DFT results

wurtzite AlN with Ga on 16.7% of the cation sites and Y on 16.7% of the cation sites, stress-free, one quasi-random Al32Ga8Y8N48 cell, uniform polarization reversal through the layered hexagonal structure by DFT (LDA) (remark: not checked against measurements) → polarisation switching barrier 223.5 meV per formula unit, energy offset of the reversed-polarization state from the starting state, without dopant migration 1.4 meV per formula unit
H-doped anatase TiO2 (I41/amd) with 3.12% of the O sites substituted (1.8×10²¹ cm⁻³), neutral dopants in a periodic supercell, undoped r2SCAN lattice parameters, without SOC by HSE06 on r2SCAN geometries (remark: not checked against measurements) → Fermi level position above the CBM (pristine host, same electron density, compensating jellium) 0.540 eV
bare IrO2(110), etch step SF6(g) → 3 F (each on 1 Ir) + SF3 (on 1 O) (SF6 breaking its S-F bond), 1.20 nm² cell by r2SCAN+rVV10 (remark: a structure isn't fully relaxed) → transition-state Bader charge of the reacting S atom 3.64 e, transition-state Bader charge of the reacting F atom -0.58 e
4H-SiC in P63mc, B on C's site next to a vacancy of C, on the quasi-cubic site of C and the quasi-cubic site of C, net spin 1 μB at charge 0 and 0 μB at charge -1 by DD-r2SCAN (remark: a lower electronic state was found; such barriers missed their lab check, and real ones can be far lower) → classical barrier for electron capture at charge state 0 (configuration-coordinate diagram) 0.15 eV, non-radiative electron-capture barrier by Marcus theory, starting from charge state 0 0.11 eV, Marcus barrier height for hole trapping at the defect with charge -1 0.79 eV